## [1-10]-axis Σ11 (332) symmetric tilt CSL boundary with boron solute atoms in body-centred cubic molybdenum, interstitial, 1.07 solute atoms per nm²
r²SCAN results
minimum B-Mo internuclear distance: 2.14 Å
QTAIM (Bader) atomic charge of the B solute: -0.91 e
dilation normal to the GB plane relative to the clean GB: 0.08 Å